Simulation summary

crystal  case  functional  remark  harmonic wavenumber [cm-1]
amorphous SiO₂ after drying (1.4 free OH/nm², with strained, exposed Si)  band of the bend of OH bonded to Si (one mode per cell) at the reacting site before the step O-H* + HfCl4 → O-HfCl3* + HCl, simulation cell of 1.5 nm²  r²SCAN+rVV10  such values missed their lab check in r2SCAN+rVV10; one small patch, and a learned potential made the glass  854